First-principles data

Task: estimate the PET-MAD-S 1.6 (machine-learned potential) result for Ba2MgCl6 in P-3m1 (remark: without LO-TO splitting).
Answer: maximum zone-center phonon frequency (no LO-TO splitting) 356 cm-1

Q: What does GFN1-xTB (tight binding) give for RuNi3Si8 (ruthenium nickel silicide) in #65 (remark: without LO-TO splitting)?
A: The maximum zone-center phonon frequency (no LO-TO splitting) is 306 cm-1.

Q: What does MACE-MPA-0 (machine-learned potential) give for Ga5BN3P3 in Cm (remark: without LO-TO splitting)?
A: The maximum zone-center phonon frequency (no LO-TO splitting) is 645 cm-1.

Q: What does MACE-MPA-0 (machine-learned potential) give for AuCu3-type LaBi3 (remark: without LO-TO splitting)?
A: The maximum zone-center phonon frequency (no LO-TO splitting) is 86 cm-1.

Q: What does PET-MAD-S 1.6 (machine-learned potential) give for KPb2PCl2 in P-6m2 (at 2 GPa) (remark: without LO-TO splitting)?
A: The maximum zone-center phonon frequency (no LO-TO splitting) is 250 cm-1.

Q: What does PET-OMat-S (machine-learned potential) give for the Rh-Ni compound RhNi2 in #164 (remark: without LO-TO splitting)?
A: The maximum zone-center phonon frequency (no LO-TO splitting) is 263 cm-1.

Task: estimate the WC result for SnSb in P4/mmm (+1.5% uniaxial strain along [110], other dimensions held) (remark: without LO-TO splitting).
Answer: maximum zone-center phonon frequency (no LO-TO splitting) 122 cm-1

Q: What does DFT (PBE) give for InGaSb2 (indium gallium antimonide) in #156 (-1.5% axial strain in the [1-100] direction) (remark: without LO-TO splitting)?
A: The maximum zone-center phonon frequency (no LO-TO splitting) is 196 cm-1.